Simulation summary

According to DFT-HSE06, a missing B atom in hexagonal boron nitride (at the measured lattice, charge -1, spin 1, about D3h symmetry, nucleus: B with 3 N at 1.40 to 1.47 Å, 1.4 Å from the atom with the most spin, mean of 6 alike) (remark: in a test radical the isotropic part was over 25% off the all-electron value) has a principal ¹¹B hyperfine coupling constant of smallest magnitude of -1.81 MHz, a middle ¹¹B hyperfine tensor eigenvalue (ordered by magnitude) of -4.35 MHz, a principal ¹¹B hyperfine coupling constant with the largest absolute value of 5.30 MHz and a core-polarization correction to the ¹¹B Fermi-contact hyperfine coupling of 0.47 MHz.